Calculated properties

UNa2Rb3S6 (space group C2/m, no. 12); HSE; computed band gap: 0.20 eV
Pt2RhTa3 (space group P4/mmm, no. 123); r²SCAN; field gradient Vzz (Pt): -17.5 ×10²¹ V/m²; field gradient's asymmetry (Pt): 0.00
NaInSe2(01-12) (R-3m) deposited on Bi2Se3O10(100) (C2/c); r2SCAN+rVV10 with HSE06 band edges (remark: this method missed its lab check); conduction offset (film less substrate): -0.57 eV
TiCrP (space group P-62m); r2SCAN+SOC; orbital moments (spins along c, Cr): 0.007 μB; orbital moments (spins along a, Cr): 0.008 μB